DFT results

formula & system & theory & remark & E_B(W 4f7/2) (E_F = 0, calibrated to one experimental line) [eV] & W 4f7/2 relative binding energy (substrate line set to zero) [eV] \\
\hline
pristine tungsten (110) substrate & surface W atom (bonded to 10 W, and to O of the adsorbate; 0.1 Å above the adsorbate-free surface's top heavy atom) beside intact adsorbed RuCpEt(CO)2, adsorbate coverage of 0.88 per nm² & PBEsol ΔSCF on r²SCAN+rVV10 geometries & its lab check passed, but had no case like this & 31.42 & 0.02 \\